DFT results

Calculations on a substitutional copper impurity at the silicon site (Cu_{Si}) in zinc-blende SiGe in F-43m (an ordered alloy, charge -3) with r2SCAN meta-GGA (remark: such values missed their lab check; one k-point can split like atoms by about 0.3 eV; the frozen core may make Si's shifts 10 to 20% too large) yield an initial-state Si 2p binding-energy shift from the perfect crystal (mean over 11 atoms 3.9 Å from the defect's centre) of -0.86 eV.